Simulation summary

PBEsol gives kesterite Cu₂ZnGeSe₄ ((001) biaxial strain, ε = -2.25%) a ΔE vs. the undeformed cell of 5.831 meV/atom and an avg. in-plane stress (+ = tension) of -1.928 GPa. SevenNet-0+D3(BJ) (machine-learned potential) gives Sc₂AlN₃ in I4/mmm, no. 139 (uniaxial strain ε = +3% along [110]) a ΔE vs. the undeformed cell of 9.568 meV/atom and an applied uniaxial stress (σ > 0 for tension) of 9.298 GPa. PBE predicts that cubic LaAlO3 in Pm-3m (-1% uniaxial strain along [110]) has a ΔE vs. the undeformed cell of 1.132 meV/atom and an applied uniaxial stress (σ > 0 for tension) of -3.361 GPa. PET-OMAD-S+D3(BJ) (machine-learned potential) predicts that ordered Hf₀.₇₅Zr₀.₂₅S₀.₇₅Se₁.₂₅ in P3m1, no. 156 ((0001) biaxial strain, ε = +2.4%) has a ΔE vs. the undeformed cell of 10.13 meV/atom and an avg. in-plane stress (+ = tension) of 3.047 GPa. PET-OMat-S (machine-learned potential) predicts that NiO in R-3m, no. 166 (uniaxial strain ε = +1% along [11-20]) has a ΔE vs. the undeformed cell of 0.607 meV/atom and an applied uniaxial stress (σ > 0 for tension) of 2.135 GPa. rev-vdW-DF2 predicts that Ge₂SbGaTe₅ in P3m1, no. 156 (under biaxial strain of +3% in the (0001) plane, other dimensions fixed) has a ΔE vs. the undeformed cell of 14.10 meV/atom and an avg. in-plane stress (+ = tension) of 2.578 GPa. PBE predicts that Pb3ZrTi2O9 in Cmm2 (+1.2% uniaxial strain along [010]) has a ΔE vs. the undeformed cell of 0.801 meV/atom and an applied uniaxial stress (σ > 0 for tension) of 1.427 GPa. PET-OMat-S (machine-learned potential) predicts that CoNiZnSn in P4mm, no. 99 ((001) biaxial strain, ε = -1.2%) has a ΔE vs. the undeformed cell of 1.667 meV/atom and an avg. in-plane stress (+ = tension) of -1.539 GPa. LDA gives Ge7Si in Pmm2 (+3% biaxial strain in the (100) plane) a ΔE vs. the undeformed cell of 20.57 meV/atom and an avg. in-plane stress (+ = tension) of 4.715 GPa. PET-OMat-S (machine-learned potential) predicts that a sheet of InGaSe2 (-1.6% uniaxial strain in its plane, at right angles to a shortest lattice vector) has a ΔE vs. the undeformed cell of 1.361 meV/atom and a uniaxial stress as force per unit width (positive for tension) of -0.819 N/m. GFN1-xTB (tight binding) predicts that zinc-blende AlAs ((001) biaxial strain, ε = -2%) has a ΔE vs. the undeformed cell of 4.430 meV/atom and an avg. in-plane stress (+ = tension) of -1.705 GPa. PBE predicts that ordered AlAs₀.₅Sb₀.₅ in C222, no. 21 (uniaxial strain ε = -3% along [100]) has a ΔE vs. the undeformed cell of 4.684 meV/atom and an applied uniaxial stress (σ > 0 for tension) of -1.803 GPa. GFN1-xTB (tight binding) predicts that ordered In₀.₅Al₀.₅P₀.₅As₀.₅ in R3m, no. 160 ((0001) biaxial strain, ε = -2%) has a ΔE vs. the undeformed cell of 6.285 meV/atom and an avg. in-plane stress (+ = tension) of -2.236 GPa. CHGNet 0.3.0 (machine-learned potential) gives CaTa2O6 in P42/mnm (+1.6% biaxial strain in the (100) plane) a ΔE vs. the undeformed cell of 4.167 meV/atom and an avg. in-plane stress (+ = tension) of 3.279 GPa. PBEsol gives InGaAl4N6 in Cm (+1.6% biaxial strain in the (100) plane) a ΔE vs. the undeformed cell of 5.894 meV/atom and an avg. in-plane stress (+ = tension) of 5.231 GPa. GFN1-xTB (tight binding) gives a freestanding sheet of TiSSe (uniaxial strain of +1.2% in the sheet plane, transverse to the shortest primitive vector) a ΔE vs. the undeformed cell of 0.528 meV/atom and a uniaxial stress as force per unit width (positive for tension) of 0.490 N/m. MACE-MPA-0 (machine-learned potential) gives Zr₂Rh₄AlSb in R-3m, no. 166 (under biaxial strain of +2% in the (0001) plane, other dimensions fixed) a ΔE vs. the undeformed cell of 15.76 meV/atom and an avg. in-plane stress (+ = tension) of 7.089 GPa. PET-OMat-S (machine-learned potential) gives AgCuAl₃ in P3m1, no. 156 ((0001) biaxial strain, ε = -0.8%) a ΔE vs. the undeformed cell of 1.088 meV/atom and an avg. in-plane stress (+ = tension) of -1.311 GPa. EAM (force field) gives Ag₂Cu₂Al in R3m, no. 160 ((0001) biaxial strain, ε = -0.8%) a ΔE vs. the undeformed cell of 1.141 meV/atom and an avg. in-plane stress (+ = tension) of -1.524 GPa. MACE-MPA-0 (machine-learned potential) gives InGaNSb in P3m1, no. 156 (under biaxial strain of +3% in the (0001) plane, other dimensions fixed) a ΔE vs. the undeformed cell of 13.85 meV/atom and an avg. in-plane stress (+ = tension) of 3.126 GPa. PET-MAD-S 1.6+D3(BJ) (machine-learned potential) gives ordered Hf₀.₂₅Zr₀.₅Ti₀.₂₅O₂ in Cmm2, no. 35 (under biaxial strain of +2.4% in the (001) plane, other dimensions fixed) a ΔE vs. the undeformed cell of 18.62 meV/atom and an avg. in-plane stress (+ = tension) of 9.675 GPa. PET-OMat-S (machine-learned potential) gives KLiNb2O6 in R3m (+1.6% biaxial strain in the (0001) plane, other dimensions held) a ΔE vs. the undeformed cell of 3.258 meV/atom and an avg. in-plane stress (+ = tension) of 1.840 GPa. optB88-vdW gives ZrNbC₂ in R-3m, no. 166 (+1.5% [0001] uniaxial strain, lateral dimensions fixed) (remark: doubtful: it includes the strain energy of another functional's geometry) a ΔE vs. the undeformed cell of 1.570 meV/atom. PET-OMAD-S+D3(BJ) (machine-learned potential) gives HfSSe in P3m1, no. 156 ((0001) biaxial strain, ε = +0.5%) a ΔE vs. the undeformed cell of 0.475 meV/atom and an avg. in-plane stress (+ = tension) of 0.705 GPa.